Calculated properties

| compound | system | functional | remark | ΔEB(O 1s, initial state) with respect to the pristine-film O average [eV] | initial-state ΔBE(O 1s) vs. the same atom without the defect [eV] |
|---|---|---|---|---|---|
| amorphous InGaZnO4 | O atom (bonded to 2 In, 1 Ga and 1 Zn; 3.01 Å from the defect) at interstitial H (charge -1; as H on metal; nearest metals In at 1.7 Å, Ga at 2.4 Å, In at 2.6 Å, In at 3.1 Å and In at 3.2 Å) | r2SCAN | not checked against measurements; a learned potential made the glass; usually not the lowest form at this charge; without the cell's charged background, about 0.2 eV higher per unit of positive charge; with the core hole its sign may differ | 0.56 | -0.03 |
| amorphous Ga2O3 | O atom (bonded to 3 Ga; 2.94 Å from the defect) at an O vacancy (charge 0; the missing O was bonded to 3 Ga; nearest metals Ga at 1.6 Å, Ga at 1.6 Å, Ga at 1.9 Å, Ga at 3.4 Å and Ga at 3.5 Å) | r2SCAN | not checked against measurements; a learned potential made the glass; with the core hole its sign may differ | 0.01 | 0.13 |
| In-Ga-Zn oxide (amorphous, 1:1:2 metal atomic ratio) | O atom (bonded to 1 Ga and 3 Zn; 3.02 Å from the defect) at an O vacancy holding one H (charge +1; as H on metal; the missing O was bonded to 1 In and 2 Zn; nearest metals Zn at 1.8 Å, In at 2.0 Å, Zn at 2.8 Å, Zn at 2.9 Å and Zn at 3.0 Å) | r2SCAN | not checked against measurements; a learned potential made the glass; without the cell's charged background, about 0.2 eV higher per unit of positive charge; with the core hole its sign may differ | 0.41 | 0.24 |
| In-Ga-Zn oxide (amorphous, 5:1:3 metal atomic ratio) | O atom (bonded to 4 In; 2.93 Å from the defect) at an O vacancy holding two H (charge 0; as two H on metals; the missing O was bonded to 3 In and 1 Zn; nearest metals In at 1.9 Å, In at 2.5 Å, In at 2.5 Å, Zn at 2.6 Å and In at 3.6 Å) | r2SCAN | not checked against measurements; a learned potential made the glass; with the core hole its sign may differ | -0.58 | 0.03 |
| In-Ga-Zn oxide (amorphous, 1:3:2 metal atomic ratio) | O atom (neighbours Zn at 1.87 Å (which has 4 O), Zn at 1.97 Å (4 O), In at 2.03 Å (5 O); 3.18 Å from the defect) at an O vacancy (charge +2; the missing O was bonded to 2 In and 2 Zn; nearest metals In at 2.0 Å, In at 2.2 Å, Zn at 2.7 Å, Zn at 3.2 Å and Zn at 3.7 Å) | r2SCAN | not checked against measurements; a learned potential made the glass; without the cell's charged background, about 0.2 eV higher per unit of positive charge; with the core hole its sign may differ | -0.44 | -0.53 |
| In-Ga-Zn oxide (amorphous, 4:2:3 metal atomic ratio) | O atom (bonded to 2 In and 2 Zn; 2.70 Å from the defect) at interstitial H (charge -1; as H on metal; nearest metals Zn at 1.8 Å, In at 1.9 Å, Zn at 3.0 Å, Zn at 3.1 Å and In at 3.2 Å) | r2SCAN | not checked against measurements; a learned potential made the glass; usually not the lowest form at this charge; without the cell's charged background, about 0.2 eV higher per unit of positive charge; with the core hole its sign may differ | -0.11 | -0.27 |
| In-Ga-Zn oxide (amorphous, 2:2:1 metal atomic ratio) | O atom (bonded to 1 In, 1 Ga and 2 Zn; 3.64 Å from the defect) at interstitial H (charge -1; as H on metal; nearest metals Zn at 1.9 Å, In at 1.9 Å, In at 2.1 Å, In at 3.2 Å and In at 3.3 Å) | r2SCAN | not checked against measurements; a learned potential made the glass; usually not the lowest form at this charge; without the cell's charged background, about 0.2 eV higher per unit of positive charge; with the core hole its sign may differ | -0.06 | 0.19 |
| In-Ga-Zn oxide (amorphous, 2:1:1 metal atomic ratio) | O atom (bonded to 2 In and 1 Zn; to 3 In and 1 Zn without the defect; 2.78 Å from the defect) at an O vacancy holding one H (charge -1; as H on metal; the missing O was bonded to 3 In and 1 Zn; nearest metals Ga at 1.6 Å, In at 1.7 Å, In at 2.4 Å, Zn at 3.0 Å and In at 3.6 Å) | r2SCAN | not checked against measurements; a learned potential made the glass; metals trap two of the electrons, and in HSE06 such forms are almost never as stable as charge +1; without the cell's charged background, about 0.2 eV higher per unit of positive charge; with the core hole its sign may differ | -0.13 | -0.07 |